Q: What does DFT (r2SCAN) give for a (11-20) film of ScCuO2 (about 10 Å thick, with Y for the outermost Sc)?
A: The ionization potential (IP) is 3.34 eV.